First-principles data

1. InN (space group F-43m): PBE+SOC formation energy per atom -0.02 eV atom⁻¹; vs measured: InN (wurtzite, P63mc): formation enthalpy -21 kJ/mol (298 K)
2. zirconium vanadium nitride ZrV2N3 (space group Immm, orthorhombic), lattice parameters set to ZrTi2N3 values: DFT-PBE DOS within ~0.2 eV of EF 0.719 states/eV per atom
3. barium tin titanium oxide Ba2SnTiO6 (space group Amm2, orthorhombic): DFT (r2SCAN) calculated direct band gap 3.213 eV
4. ZrSi3C2Ge2 (space group P3m1, trigonal): DFT-PBEsol (remark: doubtful: it includes the strain energy of another functional's geometry) formation energy per atom 0.04 eV atom⁻¹
5. BaCaZr2O6 (space group Amm2): SevenNet-l3i5 (machine-learned potential) (remark: without LO-TO splitting) ω_max(Γ) 738 1/cm
6. SnC2O6 (space group C222): DFT-PBEsol calculated direct band gap 2.344 eV
7. Si4GeSn3 (space group Cmm2, orthorhombic), under biaxial strain of +0.8% in the (001) plane: revTPSS DOS within ~0.2 eV of EF 0.034 states/eV per atom, strain-induced change in total energy 1.082 meV/atom, avg. in-plane stress (+ = tension) 0.825 GPa
8. TiVCu3Pb3 intermetallic (space group P4mm, tetragonal): DFT-PBEsol calculated band gap Eg 0.00 eV
9. Mg4Hg4S5Se3 (space group R3m, rhombohedral): PET-OMat-S (machine-learned potential) (remark: without LO-TO splitting) ω_max(Γ) 355 1/cm
10. Y4PdGe8 (space group Pmm2), at 5 GPa: DFT-PBEsol volume 19.0 Å³ per atom
11. Mo2PtAg (space group Pmm2), -3.6% uniaxial strain along [010]: DFT (LDA) distance from silver to the furthest atom in its first coordination sphere 2.859 Å, mean transverse strain ε_trans 1.076 %
12. copper tin zinc oxide CuSnZnO3 (space group P4mm, tetragonal): DFT (LDA) (remark: doubtful: it relaxed to a cell whose proportions differ from the given one's by over 8%) volume 13.0 Å³ per atom
13. potassium tantalum niobium oxide K3Ta2NbO9 (space group P4/mmm, tetragonal): MACE-MPA-0 (machine-learned potential) C44 89.95 GPa
14. Sn2SeS, sheet: rev-vdW-DF2 (remark: doubtful: it includes the strain energy of another functional's geometry) formation energy per atom -0.38 eV atom⁻¹
15. ScGaAl2N4 (space group Pm), -1.6% biaxial strain in the (001) plane: DFT-PBE total (electronic + ionic) dielectric constant 10.6
16. Ni4SiGe3 (space group Pmn21, orthorhombic), +3% [001] uniaxial strain: vdW-DF-cx DOS within ~0.4 eV of EF 0.308 states/eV per atom
17. ScTaO4 (scandium orthotantalate) (space group P-4m2, tetragonal), lattice parameters set to YTaO4 values: GW (G₀W₀@PBE) calculated direct band gap 4.035 eV
18. sodium lithium sulfide NaLiS2 (space group P3m1, trigonal), under biaxial strain of +0.75% in the (0001) plane: DFT-PBEsol a-axis lattice constant 4.256 Å, cell parameter along the c axis 9.807 Å, volumetric mass density 2.030 g/cm³, mean nearest-neighbour distance 2.454 Å, shortest Li–neighbor distance in the first coordination shell 2.668 Å, distance from lithium to the furthest atom in its first coordination sphere 2.766 Å
19. titanium tungsten telluride TiWTe8 (space group P422, tetragonal): PET-OMat-S (machine-learned potential) formation energy per atom -0.21 eV atom⁻¹
20. InGaNAs (space group R3m, rhombohedral): DFT-PBE DOS within ~0.2 eV of EF 0.101 states/eV per atom
21. RuIrCo (space group P3m1), +2% uniaxial strain along [11-20]: DFT-PBEsol a-axis lattice constant 2.643 Å, cell parameter along the c axis 6.306 Å, volumetric mass density 15.13 g/cm³, mean nearest-neighbour distance 2.555 Å, shortest Ru–neighbor distance in the first coordination shell 2.538 Å, distance from ruthenium to the furthest atom in its first coordination sphere 2.695 Å
22. scandium indium aluminum nitride ScIn2AlN4 (space group P4mm, tetragonal), +2.4% [110] uniaxial strain: DFT-PBE calculated direct band gap 0.686 eV
23. La2CoO4 (space group I4/mmm), -2.4% biaxial strain in the (001) plane: DFT-PBEsol magnetic moment 0.21 μ_B/atom
24. lithium niobium sulfide LiNbS3 (space group R3c, rhombohedral): DFT-PBEsol hole eff. mass (directional harmonic avg.) 0.632 m₀